Calculated properties

Compound; System; Theory; Remark; Formation energy of the Mo vacancy [eV]; Formation energy of the Mo self-interstitial [eV]
Mo self-diffusion along the Σ3 (111)[1-10] symmetric tilt grain boundary in bcc Mo; -; DFT-r2SCAN; this method missed its lab check; 0.92; 1.03
Mo self-diffusion along the coincidence interface of Mo(110) with Ti-terminated TiN(111); near-coincidence 14:13 cell, rotated through 0.8°, TiN layer under 0.2% and -2.7% in-plane strain; RPBE; "the same calculation in r2SCAN missed its lab check; an idealized interface"; 2.59; 4.61